* O_C defect near the polar-face SiO2/4H-SiC interface, interface 2: SiO2 on the (000-1) C-polar face of 4H-SiC, site 3.6 Å into the 4H-SiC, 4 Si neighbours: HISS (remark: one site in one model; shallow levels aren't counted) equilibrium charge state for EF = E_VBM of 4H-SiC 2 e, lowest-formation-energy charge state at the 4H-SiC conduction band minimum 0.00 e